First-principles data

Substitutional cobalt on the silicon site (Co_{Si}) in 4H-silicon carbide (4H polytype, charge 0, spin 1/2, on the hexagonal site of Si, about Cs symmetry, nucleus: C with 3 Si at 1.87 to 1.89 Å and 1 Co at 1.93 Å, 1.93 Å from the atom with the most spin, mean of 2 alike) was studied in DFT-HSE06 (remark: may be spin-contaminated), where its A_iso(¹³C) equals -39.1 MHz, its ¹³C anisotropic hyperfine parameter b (A∥ = a + 2b) equals -14.2 MHz, its net spin within the atom's Voronoi cell equals -0.155 electrons, its Ns↑ − Ns↓ in the atom's PAW sphere equals -0.009 electrons and its p-projected spin magnetization within the atom's PAW sphere equals -0.095 electrons.